Crystal	Symmetry	System	Method	Remark	Transition level above valence band (0/-1) [eV]	Transition level below conduction band (0/-1) [eV]
CdAlSbS	R3m, rhombohedral	antisite Sb on the S sublattice (SbS)	r2SCAN+rVV10 with HSE06 band edges	further charges may be stable	0.19	0.86